Simulation summary

Within transition-state theory on RPBE//r2SCAN+rVV10, the etch step (*O)2(*S)SiF + CH3F(g) → (*O)2SiF2 + *S(CH3) (CH3F breaking the Si-S back bond; S in place of one of the site's O neighbours) on α-cristobalite SiO$_{2}$(101) surface with 4.9 single silanols/nm² (1.63 nm² surface cell) (remark: r2SCAN+rVV10 missed its lab check on barriers) is found to have a log10 reaction rate (s⁻¹ per free site, from gas, 1 Torr, 25 °C) of -28.8, a log10 reaction rate (s⁻¹ per free site, from gas, 1 Torr, 250 °C) of -15.7 and a log10 reaction rate (s⁻¹ per free site, from gas, 1 Torr, 600 °C) of -8.6.
Within transition-state theory on rev-vdW-DF2//r2SCAN+rVV10, the reaction SiH2Cl2(g) → SiHCl2* + H* (dissociative adsorption) at the two atoms of one dimer (bare Si and bare Si) on otherwise bromine-terminated Si(001) 2x1 surface (2.36 nm² surface cell) (remark: r2SCAN+rVV10 missed its lab check on barriers) is found to have a base-10 logarithm of the per-site rate (s⁻¹, per free site) of barrier crossing from the gas at 1 Torr and 400 °C of 1.9, a base-10 logarithm of the per-site rate (s⁻¹, per free site) of barrier crossing from the gas at 1 Torr and 600 °C of 1.7, a base-10 logarithm of the per-site rate (s⁻¹, per free site) of barrier crossing from the gas at 1 Torr and 800 °C of 1.7, a base-10 logarithm of the per-site rate (s⁻¹, per free site) of barrier crossing from the gas at 1 Torr and 1000 °C of 1.7, a log10 of the rate constant in s⁻¹ from the adsorbed state at 400 °C of 9.1 and a log10 of the rate constant in s⁻¹ from the adsorbed state at 600 °C of 9.8.
The etch step (*Ge)(*GeH)(*Si)Si(OH) + HF(g) → (*Ge)(*GeH)SiF(OH) + *SiH (HF breaking the Si-Si back bond) on Si$_{0.5}$Ge$_{0.5}$(100) surface with OH on the Si atom and H on the Ge atom of every dimer, on alternating sides of the dimer row (reacting Si initially bonded to O (1.66 Å), Si (2.36 Å), Ge (2.40 Å) and Ge (2.47 Å), breaking the 2.36 Å bond, cell area 1.22 nm²) was studied in transition-state theory on HSE06-D3(BJ)//r2SCAN+rVV10 (remark: r2SCAN+rVV10 missed its lab check on barriers; one random arrangement of the alloy), where its log10 reaction rate (s⁻¹ per free site, from gas, 1 Torr, 250 °C) equals -9.0, its log10 reaction rate (s⁻¹ per free site, from gas, 1 Torr, 600 °C) equals -4.3, its log10 of the rate constant in s⁻¹ for reaction from the adsorbed state at 25 °C equals -17.8, its log10 of the rate constant in s⁻¹ for reaction from the adsorbed state at 250 °C equals -4.7 and its log10 of the rate constant in s⁻¹ for reaction from the adsorbed state at 600 °C equals 2.3.
Within transition-state theory on HSE06-D3(BJ)//r2SCAN+rVV10, the etch step (*N)2(*NH)Si(NH2) + H2O(g) → (*N)2(*NH)Si(OH) + NH3(g) (H2O replacing NH2) on β-phase Si$_{3}$N$_{4}$(0001) with mixed surface termination, 6.0 NH$_{2}$ plus 6.0 NH per nm² (1.50 nm² surface cell) (remark: r2SCAN+rVV10 missed its lab check on barriers) is found to have a log10 of the rate per empty site in s⁻¹ for gas-phase reactant at 1 Torr crossing the barrier at 25 °C of -19.8, a log10 of the rate per empty site in s⁻¹ for gas-phase reactant at 1 Torr crossing the barrier at 250 °C of -10.6, a log10 of the rate per empty site in s⁻¹ for gas-phase reactant at 1 Torr crossing the barrier at 600 °C of -5.6, a log10 of the rate constant (s⁻¹) from the adsorbed state at 25 °C of -15.5, a log10 of the rate constant (s⁻¹) from the adsorbed state at 250 °C of -3.9 and a log10 of the rate constant (s⁻¹) from the adsorbed state at 600 °C of 2.3.
The reaction GeH4(g) + H* → GeH3* + H2(g) (exchange with a surface group; the molecule's Ge atom gives one of its own H atoms to the leaving group, and takes the surface's) at a surface Ge atom on H-covered Ge(001)-2×1 (2.56 nm² cell) was studied in transition-state theory on rev-vdW-DF2//r2SCAN+rVV10 (remark: not checked against measurements; a lower path may exist), where its base-10 logarithm of the per-site rate (s⁻¹, per free site) of barrier crossing from the gas at 1 Torr and 300 °C equals -10.6, its base-10 logarithm of the per-site rate (s⁻¹, per free site) of barrier crossing from the gas at 1 Torr and 400 °C equals -8.2, its base-10 logarithm of the per-site rate (s⁻¹, per free site) of barrier crossing from the gas at 1 Torr and 500 °C equals -6.5 and its log10 of the rate constant in s⁻¹ from the adsorbed state at 300 °C equals -2.7.
Within transition-state theory on rev-vdW-DF2//r2SCAN+rVV10, the reaction HfCl4 → HfCl3* + Cl* (dissociative adsorption) on bare GaAs(110) surface (1.35 nm² surface cell) (remark: r2SCAN+rVV10 missed its lab check on barriers) is found to have a base-10 logarithm of the per-site rate (s⁻¹, per free site) of barrier crossing from the gas at 1 Torr and 300 °C of 4.2, a base-10 logarithm of the per-site rate (s⁻¹, per free site) of barrier crossing from the gas at 1 Torr and 400 °C of 3.8, a log10 of the rate constant in s⁻¹ from the adsorbed state at 100 °C of 6.9, a log10 of the rate constant in s⁻¹ from the adsorbed state at 200 °C of 8.1, a log10 of the rate constant in s⁻¹ from the adsorbed state at 300 °C of 8.9 and a log10 of the rate constant in s⁻¹ from the adsorbed state at 400 °C of 9.5.